Computed values

At the PET-OMat-S (machine-learned potential) level, Pt2Si3 (space group P63/mmc) (remark: without LO-TO splitting) shows a top optical phonon of 324 cm-1.

According to WC, cubic RbTcF₆ (rubidium technetium fluoride) (space group Fm3̄m) ((110) plane strained biaxially by +3%) (remark: without LO-TO splitting) has a top optical phonon of 653 cm-1.

At the PET-OMat-S (machine-learned potential) level, MoWGe4 (space group Cmmm) (at 3 GPa) (remark: without LO-TO splitting) shows a top optical phonon of 256 cm-1.

According to DFT (PBEsol), orthorhombic Sn₂PbSiO₈ (space group Imm2) (remark: without LO-TO splitting) has a top optical phonon of 768 cm-1.